HSE06 predicts that monoclinic Zr2TiSnO8 (#3) has an E_form of -2.97 eV/atom.
r2SCAN+rVV10 predicts that orthorhombic Cd4PI5 (#25) has a computed electronic band gap of 1.88 eV.